Computed values

1. CaAl2Si2-type Mg₂BaAs₂, at 600 K: r²SCAN+rVV10 50% thermal conductivity accumulation frequency 57 cm⁻¹, 90% thermal conductivity accumulation frequency 128 cm⁻¹
2. Cs2Ga2As2O (C2/m), at 300 K: r²SCAN+rVV10 50% thermal conductivity accumulation frequency 37 cm⁻¹, 90% thermal conductivity accumulation frequency 123 cm⁻¹
3. Mg₂EuSb₂ (#164), at 600 K: r²SCAN+rVV10 50% thermal conductivity accumulation frequency 52 cm⁻¹, 90% thermal conductivity accumulation frequency 92 cm⁻¹
4. In₂ZnAg₂S₅ (#8), at 300 K: r2SCAN 50% thermal conductivity accumulation frequency 31 cm⁻¹, 90% thermal conductivity accumulation frequency 107 cm⁻¹
5. MnAl2Te4 (I-42m), at 300 K: r²SCAN+rVV10 50% thermal conductivity accumulation frequency 38 cm⁻¹, 90% thermal conductivity accumulation frequency 80 cm⁻¹
6. L10 PtFe, at 300 K: r2SCAN 50% thermal conductivity accumulation frequency 63 cm⁻¹, 90% thermal conductivity accumulation frequency 144 cm⁻¹
7. CoCO3 (R-3c), at 300 K: r²SCAN+U 50% thermal conductivity accumulation frequency 109 cm⁻¹, 90% thermal conductivity accumulation frequency 233 cm⁻¹
8. SnCdAsP (#24), at 300 K: r²SCAN+rVV10 50% thermal conductivity accumulation frequency 31 cm⁻¹, 90% thermal conductivity accumulation frequency 72 cm⁻¹